Calculated properties

Tl5Be3F11 [No. 156] by HSE06 hybrid DFT => calculated band gap 4.95 eV
VMnAs [F-43m] by r2SCAN meta-GGA => net magnetization 0.32 μB/atom
NaBaBO3 [No. 12] by HSE06 hybrid DFT => calculated Eg^dir 5.48 eV, theoretical density 4.47 g/cm³
rubidium tetrafluoroaluminate [No. 189] by r2SCAN+rVV10 => theoretical density 3.67 g/cm³, energy relative to competing phases 14 meV per atom, cohesive energy per atom 5.04 eV/atom
CrTa2O6 [No. 136] by r2SCAN meta-GGA => maximum local magnetic moment 2.52 μ_B, saturation magnetisation μ_0M_s 0.00 T, magnitude of the spin polarization at the Fermi level 0.0 %
TlScS2 [No. 194] by r2SCAN+rVV10 => energy change ΔE on giving off solid S 1.79 eV/atom, first-step mass loss due to S release 5.1 %
Cu3FeCl6 [No. 148] by r2SCAN+rVV10 => maximum local magnetic moment 3.76 μ_B, saturation magnetisation μ_0M_s 0.00 T, E(lowest non-FM order) − E(FM) -11.7 meV per magnetic atom
layered lithium chromite [No. 166] by r2SCAN linear response => Weiss temperature from linear-response exchange parameters -359 K; vs observed: Curie-Weiss temperature -600 K (ordered NaCl type)
Tl4Te3S8 [R-3m] by GGA-PBE => V/N 26.8 Å3/atom
K2CuSbSe4 [C2] by r2SCAN+rVV10 => V/N 29.1 Å3/atom
FeNiAl2 [No. 123] by r2SCAN meta-GGA => maximum local magnetic moment 1.19 μ_B, saturation magnetisation μ_0M_s 0.00 T, magnitude of the spin polarization at the Fermi level 0.0 %, E(lowest non-FM order) − E(FM) -1 meV per magnetic atom
LiNi2H3 [No. 164] by r2SCAN meta-GGA => theoretical density 5.39 g/cm³, energy relative to competing phases 84 meV per atom, cohesive energy per atom 3.14 eV/atom, density of states at the Fermi level 0.26 per eV per atom
Rb2AuBr [Fm-3m] by r2SCAN+rVV10 => ΔEf -1.09 eV/atom
RbTeF7 [No. 160] by GGA-PBE => V/N 28.6 Å3/atom
K7Ni3O6 [No. 123] by r2SCAN meta-GGA => maximum local magnetic moment 1.28 μ_B
MgZrNi [No. 127] by r2SCAN meta-GGA => V/N 17.5 Å3/atom
rutile MnF2 [P42/mnm] by r2SCAN+U => E(lowest non-altermagnetic order) − E(lowest altermagnetic order) 5.1 meV per magnetic atom
Mg6Pb2Si [No. 71] by r2SCAN meta-GGA => net magnetization 0.00 μB/atom
K4CdBr6 [No. 229] by r2SCAN+rVV10 => theoretical density 3.14 g/cm³, energy relative to competing phases 56 meV per atom, cohesive energy per atom 2.95 eV/atom
FeGe2S5 [C2221], transition: Néel by r2SCAN fit to orders => molecular-field Néel point (fit to ordered spin states) 725 K, paramagnetic Curie temperature θp by total-energy mapping of magnetic orders -827 K, spin-wave bandwidth from exchange constants fitted to magnetic orderings 99 meV, magnon speed from a fit to the energies of magnetic configurations 36.3 km s⁻¹
Cs3PdH5 [P4/mbm] by r2SCAN meta-GGA => V/N 23.0 Å3/atom
Mg2NCl [R-3m] by PBEsol, at 300 K with vibrations => PBEsol volume at 300 K including vibrational effects 14.16 Å3/atom
SrCaMn2O2S2 [No. 156] by r2SCAN meta-GGA => V/N 18.8 Å3/atom
KF3 [No. 166] by r2SCAN+rVV10 => theoretical density 2.84 g/cm³, energy relative to competing phases 9 meV per atom, cohesive energy per atom 2.50 eV/atom